First-principles data

Crystal  Space group  Case  Theory  Remark  Surface energy per unit area [J/m2]
In3PAs2  P-3m1  (10-10) slab, d_slab = 6.8 Å  HISS  doubtful: it includes the strain energy of another functional's geometry  0.54
NiIr2  Pnma  (001) slab, d_slab = 15.8 Å  PET-OMat-S (machine-learned potential)  -  2.29
Nb2Ti2CN3  C2/m  (010) slab, d_slab = 7.6 Å  DFT-HSE06  doubtful: it includes the strain energy of another functional's geometry  2.91
Zn2AgSc  F-43m  (110) slab, d_slab = 11.3 Å  DFT-PBEsol  -  1.34
Ni3Si4  R-3m  (11-20) slab, d_slab = 9.0 Å  MACE-MPA-0 (machine-learned potential)  -  1.59
GaRhYCa  Amm2  (010) slab, d_slab = 4.0 Å  DFT-r2SCAN  -  0.97
Rh2O3(II)-type Ga2O3  -  (010) slab, d_slab = 5.0 Å  DFT-PBEsol  -  1.48
α-AlAgO2  -  (10-10) slab, d_slab = 5.8 Å  DFT-r2SCAN  -  2.56
FeCoPt  Imm2  (100) surface, 5.3 Å film  SevenNet-0 (machine-learned potential)  -  2.11
alpha-AlNaH4  -  (101) slab, d_slab = 4.5 Å  DFT-r2SCAN  -  0.18
CuMoTi6  I4/mmm  (100) slab, d_slab = 6.4 Å  DFT-PBEsol  -  2.04
InZn2LaMg  I-4m2  (100) slab, d_slab = 6.6 Å  DFT-r2SCAN  -  1.12
MoW6  I4/mmm  (100) slab, d_slab = 7.9 Å  DFT-HSE06  doubtful: it includes the strain energy of another functional's geometry  4.56
IrKF6  R-3m  (11-20) slab, d_slab = 3.8 Å  DFT-HSE06  -  0.06
LiGeBiTe3  P3m1  (11-20) slab, d_slab = 6.4 Å  DFT (LDA)  doubtful: it includes the strain energy of another functional's geometry  0.53
CdK2Cl4  C2/m  (100) slab, d_slab = 22.9 Å  optB88-vdW  doubtful: it includes the strain energy of another functional's geometry  0.29
CoRu4Hf5  P4/mmm  (101) slab, d_slab = 9.4 Å  DFT-PBEsol  -  2.87
Rb2KTcO4  I-4  (100) surface, 6.3 Å film  WC  doubtful: it includes the strain energy of another functional's geometry  0.26
MnAuCs2Br6  I4/mmm  (100) slab, d_slab = 11.6 Å  r2SCAN+rVV10  doubtful: it includes the strain energy of another functional's geometry  0.21
Zn2SeTe  I-42d  (110) slab, d_slab = 6.2 Å  N12-SX  doubtful: it includes the strain energy of another functional's geometry  0.31
W7Co6  R-3m  (10-11) surface, 12.2 Å film  EAM (force field)  -  2.59
AlZnNi4Zr2  P-3m1  (11-20) slab, d_slab = 10.1 Å  DFT-HSE06  doubtful: it includes the strain energy of another functional's geometry  2.00
InSbTe2  R3m  (11-20) surface, 6.4 Å film  WC  doubtful: it includes the strain energy of another functional's geometry  0.40
Zn2Ti3N  P4132  (001) slab, d_slab = 10.1 Å  DFT-r2SCAN  -  2.26